Calculated properties

DFT (PBEsol) predicts that the (110) surface plane of VWFe₂ (P4/mmm, no. 123) (thickness t = 5.8 Å) (remark: doubtful) has a near-Fermi-level density of states (DOS, window half-width ≈ 0.2 eV) of 1.124 states/eV per atom and a maximum local spin moment of 0.774 μ_B. r2SCAN meta-GGA gives the (001) surface plane of Ti₂Pd₅ (C2/c, no. 15) (thickness t = 10.6 Å) a near-Fermi-level density of states (DOS, window half-width ≈ 0.2 eV) of 0.665 states/eV per atom. DFT-LDA predicts that NpPd₂Si₂ (I4/mmm, no. 139) (remark: not the ground state) has a near-Fermi-level density of states (DOS, window half-width ≈ 0.2 eV) of 2.084 states/eV per atom, a near-EF spin polarization of 65.79 % and a maximum local spin moment of 3.338 μ_B. DFT (PBEsol) predicts that Sc₂Zr₃N₄ (P-3m1, no. 164) (remark: doubtful: the average over energy may be far from the value at the Fermi level itself, and can even change the other way) has a near-Fermi-level density of states (DOS, window half-width ≈ 0.2 eV) of 0.408 states/eV per atom. DFT (PBEsol) predicts that the (100) surface plane of V₇W₂Mo₂ (C2/m, no. 12) (thickness t = 5.4 Å) has a near-Fermi-level density of states (DOS, window half-width ≈ 0.2 eV) of 1.482 states/eV per atom. HSE12 predicts that the (11-20) surface plane of La₂Y₃ (R-3m, no. 166) (thickness t = 5.4 Å) has a near-Fermi-level density of states (DOS, window half-width ≈ 0.2 eV) of 1.001 states/eV per atom. r2SCAN meta-GGA gives the (11-20) surface plane of NiAgCu₂In₂ (P3m1, no. 156) (thickness t = 6.6 Å) (remark: doubtful) a near-Fermi-level density of states (DOS, window half-width ≈ 0.2 eV) of 0.437 states/eV per atom. DFT-LDA gives the (10-10) surface plane of UCuGa (P6₃/mmc, no. 194) (thickness t = 15.8 Å) a near-Fermi-level density of states (DOS, window half-width ≈ 0.2 eV) of 1.544 states/eV per atom, a near-EF spin polarization of 30.18 % and a maximum local spin moment of 1.568 μ_B. HSE06 hybrid DFT gives the (101) surface plane of Ba₂Rh (P4₂/mnm, no. 136) (thickness t = 7.7 Å) a near-Fermi-level density of states (DOS, window half-width ≈ 0.2 eV) of 0.737 states/eV per atom. DFT-LDA predicts that Hf₂Ru (P4/mmm, no. 123) has a near-Fermi-level density of states (DOS, window half-width ≈ 0.2 eV) of 0.725 states/eV per atom. r2SCAN meta-GGA gives the (100) surface plane of IrGe (Pnma, no. 62) (thickness t = 13.9 Å) a near-Fermi-level density of states (DOS, window half-width ≈ 0.2 eV) of 0.507 states/eV per atom. r2SCAN meta-GGA gives MgPt₂In (I4/mmm, no. 139) a near-Fermi-level density of states (DOS, window half-width ≈ 0.2 eV) of 0.242 states/eV per atom and a Fermi-surface average of vF of 10.27 10⁵ m/s. r2SCAN meta-GGA gives the (111) surface plane of dinickel silicide (Ni₂Si) (Fm-3m, no. 225) (thickness t = 6.1 Å) a near-Fermi-level density of states (DOS, window half-width ≈ 0.2 eV) of 0.297 states/eV per atom. HISS gives a (100) thin film of Ta₄Mo (film thickness ~11 Å, {210}-oriented with respect to the parent cubic axes) a near-Fermi-level density of states (DOS, window half-width ≈ 0.2 eV) of 0.735 states/eV per atom. r2SCAN meta-GGA predicts that the (101) surface of Ca5Pd4Ag (P4/mmm) (3.4 Å film) (remark: doubtful) has a near-Fermi-level density of states (DOS, window half-width ≈ 0.2 eV) of 0.511 states/eV per atom. MGGAC predicts that CaFe₂SiP (I4mm, no. 107) has a near-Fermi-level density of states (DOS, window half-width ≈ 0.2 eV) of 0.757 states/eV per atom. r2SCAN meta-GGA gives a (001) thin film of TiGe (thickness ≈ 9 Å, Zr substituted for the outermost Ti) a near-Fermi-level density of states (DOS, window half-width ≈ 0.2 eV) of 0.329 states/eV per atom. DFT (PBEsol) predicts that the (001) surface plane of Pt₄Ag (C2/m, no. 12) (thickness t = 6.0 Å) has a near-Fermi-level density of states (DOS, window half-width ≈ 0.2 eV) of 1.460 states/eV per atom. DFT (PBEsol) gives the (100) surface plane of Au₃Cu (I4/mmm, no. 139) (thickness t = 7.9 Å) a near-Fermi-level density of states (DOS, window half-width ≈ 0.2 eV) of 0.321 states/eV per atom. DFT (PBEsol) predicts that NiCu2Al2 (Cm) has a near-Fermi-level density of states (DOS, window half-width ≈ 0.2 eV) of 0.276 states/eV per atom, a Hill-averaged shear modulus GH of 50.12 GPa, a Hill Young's modulus EH of 135.4 GPa, a Poisson's ratio (Voigt–Reuss–Hill average) of 0.351, a longitudinal sound velocity vl (polycrystalline) of 5.770 km/s and a shear sound speed (polycrystalline) of 2.766 km/s. DFT (PBEsol) predicts that the (110) surface plane of Ti₄Ru₅Sn (P4/mmm, no. 123) (thickness t = 6.5 Å) has a near-Fermi-level density of states (DOS, window half-width ≈ 0.2 eV) of 0.782 states/eV per atom. HSE06 hybrid DFT gives Y₂NO (R-3m, no. 166) a near-Fermi-level density of states (DOS, window half-width ≈ 0.2 eV) of 0.218 states/eV per atom and a Fermi-surface average of vF of 8.808 10⁵ m/s. HSE06 hybrid DFT predicts that the (100) surface plane of Cu₈P (I4/mmm, no. 139) (thickness t = 7.6 Å) has a near-Fermi-level density of states (DOS, window half-width ≈ 0.2 eV) of 0.197 states/eV per atom. r2SCAN+SOC predicts that the (11-20) surface plane of BaMgZn₂Ga₂ (P-3m1, no. 164) (thickness t = 8.8 Å) has a near-Fermi-level density of states (DOS, window half-width ≈ 0.2 eV) of 0.502 states/eV per atom. vdW-DF-cx predicts that the (10-10) surface plane of CaNi₂Ga (P6₃/mmc, no. 194) (thickness t = 10.6 Å) (remark: doubtful) has a near-Fermi-level density of states (DOS, window half-width ≈ 0.2 eV) of 0.796 states/eV per atom. optB88-vdW gives the (010) surface of Sc2Pt2Ga3Al (Cm) (6.3 Å film) a near-Fermi-level density of states (DOS, window half-width ≈ 0.2 eV) of 0.735 states/eV per atom. HSE06 hybrid DFT predicts that the (010) surface plane of Pt₅Al (Cmmm, no. 65) (thickness t = 17.5 Å) has a near-Fermi-level density of states (DOS, window half-width ≈ 0.2 eV) of 0.532 states/eV per atom. DFT (PBEsol) predicts that the (110) surface plane of CaSc₄Ga₅ (P4/mmm, no. 123) (thickness t = 9.5 Å) has a near-Fermi-level density of states (DOS, window half-width ≈ 0.2 eV) of 0.608 states/eV per atom. LDA+U predicts that the (010) surface plane of güggenite (MgCu₂O₃) (thickness t = 14.0 Å) has a near-Fermi-level density of states (DOS, window half-width ≈ 0.2 eV) of 0.472 states/eV per atom. r2SCAN meta-GGA predicts that the (110) surface plane of Hf₂Ta₂NbC₅ (I4/mmm, no. 139) (thickness t = 9.0 Å) has a near-Fermi-level density of states (DOS, window half-width ≈ 0.2 eV) of 0.196 states/eV per atom. HSE06 hybrid DFT predicts that a (110) thin film of NbPt₂ (thickness ≈ 10 Å, Hf substituted for the outermost Nb) has a near-Fermi-level density of states (DOS, window half-width ≈ 0.2 eV) of 0.385 states/eV per atom. r2SCAN meta-GGA gives the (100) surface plane of Au₃Sn₄ (C2/m, no. 12) (thickness t = 7.5 Å) a near-Fermi-level density of states (DOS, window half-width ≈ 0.2 eV) of 0.461 states/eV per atom.